## CoPtGeSi (P21, no. 4), (1 0 0) surface plane, 14.3 Å film
PET-OMat-S (machine-learned potential) results
surface energy γ: 0.7 J m⁻²

## o-HfO2 (Pca21, no. 29), (0 1 0) surface plane, 10.1 Å film
PBE results
surface energy γ: 1.8 J m⁻²

## galena (PbS) (Fm-3m, no. 225), (1 1 0) surface plane, 8.5 Å film
PBE results
surface energy γ: 0.2 J m⁻²

## rock salt TaC, (0 0 1) surface plane, 11.1 Å film
PBE results
surface energy γ: 1.5 J m⁻²
experimental value: TaC (phase not stated): mean surface energy 1.29 J/m² (1373 K)

## B-phase VO2, (1 0 0) surface plane, 11.5 Å film
r2SCAN results
remark: doubtful: it includes the strain energy of another functional's geometry
surface energy γ: 0.9 J m⁻²

## InAl2P2As (Imm2, no. 44), (1 0 0) surface plane, 8.0 Å film
LDA results
remark: doubtful: it includes the strain energy of another functional's geometry
surface energy γ: 0.9 J m⁻²

## reidite (ZrSiO4) (I41/a, no. 88), (0 0 1) surface plane, 10.6 Å film
PBE+rVV10L results
remark: doubtful: it includes the strain energy of another functional's geometry
surface energy γ: 1.1 J m⁻²

## Co2Cu (P-3m1, no. 164), (10-10) surface plane, 6.4 Å film
PBEsol results
surface energy γ: 2.6 J m⁻²

## YScInN3 (P3m1), (11-20) surface, 8.4 Å film
r2SCAN results
surface energy γ: 2.3 J m⁻²

## WP2 (Cmc21), (010) surface, 22.3 Å film
PBEsol results
surface energy γ: 1.7 J m⁻²

## wurtzite HgS (P63mc, no. 186), (10-10) surface plane, 10.8 Å film
PBEsol results
surface energy γ: 0.2 J m⁻²

## CuAl2-type Ta2Ni, (1 0 1) surface plane, 9.6 Å film
r2SCAN results
remark: doubtful: it includes the strain energy of another functional's geometry
surface energy γ: 3.0 J m⁻²